DFT-r2SCAN run on orthorhombic Ni4PtCoW6 (Amm2, orthorhombic) finished: lattice parameter a = 2.659 Å, lattice constant b = 5.302 Å, cell length c = 22.88 Å, mass density = 16.39 g/cc, average nearest-neighbor distance ⟨dNN⟩ = 2.620 Å, minimum first-shell distance around Pt = 2.651 Å
DFT-r2SCAN run on hexagonal Ta4SrO11 (P6_322, hexagonal), uniaxial [1-100] strain of +2% (remark: doubtful) finished: reciprocal of the direction-averaged inverse hole effective mass = 1.626 m₀